Compound  Space group  System  Method  Remark  Result
BaSi$_7$N$_{10}$  Pc, monoclinic  neutral missing Ba atom, barium chemical potential at its upper limit  r2SCAN  -  formation energy before relaxation 9.18 eV; variation of the total magnetic moment 2 μ_B
Ba$_4$Bi$_2$O  I4mm, tetragonal  missing Bi atom, under growth conditions most conducive to the defect, on the 2a site at (0, 0, 0.53)  r²SCAN+rVV10 with HSE06 band edges  -  midgap formation energy 0.08 eV
BaAgTeF (101) surface  P4/nmm, tetragonal  terminated by Ba over AgF  r²SCAN+rVV10  -  Δz of surface Ba (positive away from the slab center) -0.28 Å
double perovskite Ba$_2$DySbO$_6$  -  N on the O site  HSE06  4f levels left out  (+1/0) defect level above the top of the valence band 1.24 eV; (+1/0) defect level below the bottom of the conduction band 4.39 eV; (0/−1) defect level above the top of the valence band 2.17 eV; (0/−1) defect level below the bottom of the conduction band 3.47 eV